Simulation summary

formula & space group & functional & result \\
\hline
La$_2$GaGe$_2$ & Cmcm, no. 63 & r2SCAN meta-GGA & formation energy per atom -0.9 eV per atom \\
TiVCrB$_2$ & P4$_2$/mnm, no. 136 & r2SCAN meta-GGA & atomic volume 10 Å³ per atom \\